Computed values

transition-state theory on optB88-vdW//r2SCAN+rVV10 predicts that the reaction O-H* + Mo(NtBu)2(NMe2)2 → O-Mo(NtBu)2(NMe2)* + HNMe2 (Mo(NtBu)2(NMe2)2 = bis(tert-butylimido)bis(dimethylamido)molybdenum) at a full inhibitor layer of trimethoxy(propyl)silane (bound by Si(nPr)(OMe)3 + H* → SiC5H13O2* + CH4O; 2.8 per nm²) on amorphous SiO2 surface with an OH density of 4.1 nm⁻² (surface cell area 1.45 nm², p = 10 Pa) (remark: not checked against measurements; from a constrained structure, not a true saddle; one patch of a glass that a learned potential made; the slab has a lower form; with estimated vibrations) has a log10 of the rate constant of the reaction from the adsorbed state in s⁻¹ (250 °C) of -42.8.
transition-state theory on rev-vdW-DF2//r2SCAN+rVV10 predicts that the reaction C5H7O2* + H2O → Hacac + OH* at a full inhibitor layer of acetylacetone (enol) (bound by Hacac + NH2* → C5H7O2* + NH3; 3.4 per nm²) on amorphous Si3N4 with 4.3 NH2 and 4.3 NH per 100 Å² of surface (surface cell area 1.16 nm², p = 10 Pa) (remark: r2SCAN+rVV10 missed its lab check on layers' densities and losses; a higher saddle may lie on the way; its edge-sharing tetrahedra may be unusually reactive; one patch of a glass that a learned potential made; the loss may only thin the layer; the slab has a lower form) has a log10 of the net rate per site in s⁻¹, ignoring competing reactions (150 °C) of -6.4, a log10 of the net rate per site in s⁻¹, ignoring competing reactions (250 °C) of -5.2, a log10 of the net rate per site in s⁻¹, ignoring competing reactions (350 °C) of -4.3 and a log10 of the net rate per site in s⁻¹, ignoring competing reactions (450 °C) of -3.7.
r2SCAN+rVV10 gives wurtzite-structure AlN with 8.33% of its cation sites occupied by Nd (relaxed lattice parameters and positions (zero stress), one Al44Nd4N48 SQS, no configurational averaging) (remark: this method missed its lab check) an optical permittivity perpendicular to c of 4.62 and an optical permittivity along c of 4.76.
r²SCAN predicts that oxygen interstitial (O_i) in amorphous Ga-Zn oxide with Ga:Zn = 1:5 (site-averaged) (remark: a learned potential made the glass; not checked against measurements, and a related check on crystals missed) has a transition level above valence band (0/-2) of 0.40 eV.
ωB97M-V/C-PCM//B3LYP-D4 predicts that the oxidation of the Si–Ge bond in Si(OSiH3)(GeH3)2-GeH3 (a cluster model of native-oxide-covered SiGe) by aqueous peracetic acid (oxidation by a one-step mechanism, 1 mol dm⁻³ etchant, 3 explicit water molecules added) (remark: this method missed its lab check) has a Gibbs energy of the reactant complex relative to the separated reactants (25 °C) of 33.5 kJ/mol, a Gibbs energy of the transition state relative to the separated reactants (Si-O forms, Ge-O forms, Si-Ge breaks, O-O breaks and H transfer, 25 °C) of 115.6 kJ/mol and a Gibbs energy of the product complex relative to the separated reactants (25 °C) of -417.0 kJ/mol.
r2SCAN ΔSCF on r2SCAN+rVV10 geometries gives a surface Hf atom (bonded to 6 O, and to O of the adsorbate; 3.1 Å below the adsorbate-free surface's top heavy atom) beside reacted hexafluoroacetylacetone (enol) (split into C5HF6O2 (on Hf) and H (on O)) on OH-terminated amorphous HfO2 (6.7 OH nm⁻²) (0.84 nm⁻² coverage) (remark: its lab check passed, but had no case like this; one small patch, and a learned potential made the glass; its calibration, in a metal, may not carry over; other products may be lower; less sure for a transition metal in a compound) a core-level Hf 4f7/2 binding energy (from the vacuum level of the adsorbate-free surface, calibrated to one measured line) of 21.17 eV.
r²SCAN predicts that silicon (space group Fd-3m) substitutionally doped with boron to 3.9×10²⁰ atoms/cm³ (0.781 atomic percent) (periodic neutral impurities, r2SCAN lattice of the undoped host, spin-orbit coupling neglected) (remark: not checked against measurements) has a Fermi level below the valence band edge (undoped host with as many holes in rigid bands) of 0.164 eV and a density of states at the Fermi level (undoped host with as many holes in rigid bands) of 3.6e+21 per eV per cm³.
ωB97X-D3(BJ) gives the product complex of the gas-phase abstraction MoH2Cp2 + H → MoHCp2 + H2 (calculated as a doublet) a Mo-H distance (bond that the reaction breaks) of 3.41 Å, a Mo-H Mayer bond order (bond that the reaction breaks) of 0.02, a H-H distance (bond that the reaction forms) of 0.76 Å and a H-H Mayer bond order (bond that the reaction forms) of 0.97.